First-principles data

[rev-vdW-DF2] H_Sc defect 4.9 Å beneath the Al/Sc-terminated (111) surface of Al3Sc, H sits at the side of the vacancy, whose formation is included (remark: this method missed its lab check on pure metals): substitution energy (H taken from gaseous ½ H2, Sc returned to solid Sc) = 2.86 eV
[RPBE on rescaled rev-vdW-DF2 geometries] Zr_Ir defect 2.3 Å beneath the Al/Ir-terminated (110) surface of IrAl (remark: the same calculation in rev-vdW-DF2 missed its lab check on pure metals): Zr-for-Ir substitution energy vs. solid zirconium and iridium = 0.75 eV, segregation energy E_seg with respect to the same type of site at a depth of 4.4 Å (negative if this site is favoured) = -1.35 eV